Computed values

PET-OMat-S+D3(BJ) (machine-learned potential) run on Se2S (space group C2) finished: isotropic shear modulus μ (Hill approximation) = 11.15 GPa, Hill-averaged Young's modulus = 28.44 GPa, isotropic Poisson ratio (VRH) = 0.275
PBEsol run on (001) LiGe surface (space group I41/amd), slab thickness = 11.4 Å (remark: doubtful) finished: mean density of states in a window of roughly ±0.2 eV centred on EF = 0.204 states/eV per atom
MACE-MPA-0+D3(BJ) (machine-learned potential) run on rock-salt AgCl (space group Fm-3m), neutral Cl vacancy, 32-atom cell, Ag-rich finished: formation energy = 0.91 eV
SevenNet-l3i5 (machine-learned potential) run on Ta2Pt2S5ClSe2 (space group Cm), close pair (remark: doubtful: it includes the strain energy of another functional's geometry) finished: pair interaction energy (negative = attractive) = -0.167 eV
PBE run on Mg2CdZn3O6 (space group P3m1), neutral cadmium on the magnesium site (site 1 of 2), periodic cell with 36 atoms finished: mean radial displacement of the defect's first coordination shell (positive outward) = 0.199 Å, maximum displacement of a host atom from its unrelaxed position = 0.252 Å
r²SCAN run on VSnSe4 (space group C2/m), atomically thin sheet, number of layers: 1 finished: mean density of states in a window of roughly ±0.2 eV centred on EF = 0.389 states/eV per atom, highest spin magnetic moment among all atomic sites = 1.360 μB
SevenNet-0 (machine-learned potential) run on MnFeNi2 (space group P4/mmm) finished: isotropic shear modulus μ (Hill approximation) = 37.31 GPa, Hill-averaged Young's modulus = 99.82 GPa, C11 = 161.6 GPa, C12 = 32.51 GPa, C13 = 117.0 GPa, C33 = 186.6 GPa
PBE+D3 run on Bi3SbSe3Te3 (space group Pm), atomically thin sheet, number of layers: 2 (remark: doubtful) finished: E_vac − E_CBM = 4.95 eV
PBEsol run on RbCaF3 (rubidium calcium trifluoride) (space group Pm-3m), neutral rubidium vacancy, periodic cell with 40 atoms (remark: doubtful: the cell's symmetry or starting geometry may have kept it from a lower structure) finished: highest spin magnetic moment among all atomic sites = 0.051 μB
PBE run on Au3AgIn (space group P3m1) finished: formation energy per atom = -0.07 eV per atom
PBEsol run on NiSi (nickel monosilicide) (space group Pmmn), (010) surface plane, slab thickness = 9.8 Å finished: average nearest-neighbour interatomic distance = 2.311 Å, distance between the top and bottom atomic planes of the slab = 8.132 Å, shortest interatomic distance d_min = 2.259 Å
r2SCAN+rVV10 run on AlGaZnO4 (space group Imma) finished: formation energy per atom = -2.50 eV per atom
r²SCAN run on Cd3S2Se (space group Imm2) finished: unit-cell edge length a = 4.220 Å, lattice parameter b = 12.66 Å, lattice parameter c = 5.963 Å, calculated density = 5.006 g/cm^3, average nearest-neighbour interatomic distance = 2.564 Å, shortest interatomic distance d_min = 2.548 Å
PET-MAD-S 1.6 (machine-learned potential) run on Li4AgCl5 (space group I4/mmm) finished: isotropic shear modulus μ (Hill approximation) = 17.08 GPa, Hill-averaged Young's modulus = 44.48 GPa, C11 = 63.12 GPa, C12 = 27.23 GPa, C13 = 25.00 GPa, C33 = 57.08 GPa
PBEsol run on kesterite-type Cu2ZnGeTe4, copper-site cobalt (site 1 of 2), +0.8% equibiaxial strain parallel to (001), Co doping level 25% finished: unit-cell edge length a = 6.023 Å, lattice parameter c = 11.75 Å, average distance from the dopant site to its 4 nearest neighbors = 2.463 Å, relative variation of the volume per atom = -0.414 %
PET-OMAD-S (machine-learned potential) run on GaAl3As3Bi (space group R3m), gallium-site zinc, substitution level 1/4 finished: substitution energy = 0.25 eV
PBE run on C49 hafnium disilicide, silicon-site germanium (next to 4 Hf and 4 Si), doped with 25% germanium finished: mean density of states in a window of roughly ±0.4 eV centred on EF = 0.259 states/eV per atom
r²SCAN run on TiWSi4 (space group F222), neutral silicon vacancy (next to 5 Si, 3 Ti and 2 W), relative to the pure elements, supercell of 36 atoms finished: formation energy = 1.41 eV
PBEsol run on Fe2PtNi3 (space group P4/mmm) finished: mean density of states in a window of roughly ±0.2 eV centred on EF = 1.058 states/eV per atom, spin polarization near the Fermi level = -53.48 %, isotropic shear modulus μ (Hill approximation) = 95.43 GPa, Hill-averaged Young's modulus = 250.9 GPa, C11 = 403.6 GPa, C12 = 102.2 GPa
PBEsol run on (11-20) ordered Si0.5Ge0.25Sn0.25 surface (space group R3m), H-capped slab of thickness 8.2 Å finished: E_vac − E_CBM = 3.54 eV
PBE run on ordered GaP0.2As0.8 (space group Cm), neutral arsenic on the gallium site (site 4 of 5), periodic cell with 30 atoms (remark: doubtful) finished: total spin magnetic moment of the cell = 0.222 μB, highest spin magnetic moment among all atomic sites = 0.028 μB
optB88-vdW run on ZrReSi (space group P31m), zirconium-site titanium, substitution level 1/9 finished: mean density of states in a window of roughly ±0.4 eV centred on EF = 0.276 states/eV per atom
PBEsol0 run on ordered CsCl0.5I0.5 (space group R-3m), neutral iodine on the chlorine site, periodic cell with 28 atoms finished: computed maximum gap around the Fermi energy = 5.906 eV, computed energy of the lowest unoccupied state relative to the highest occupied state = 5.906 eV
PBE run on Co3NiSi8 (space group Pm-3m) finished: unit-cell edge length a = 5.369 Å